formula & space group & system & functional & result & lab value \\
\hline
CsCu$_{3}$O$_{2}$ (cesium copper oxide) & #164 & Ni$_{Cu}$ center, 1 in 18 & r²SCAN+rVV10 & theoretical gap between filled and empty levels 0.683 eV & - \\
epsilon-SnCu$_{3}$ & #59 & - & PBEsol & formation energy -0.02 eV/atom & formation enthalpy -32.8 kJ/mol (orthorhombic Cu3Ti type) \\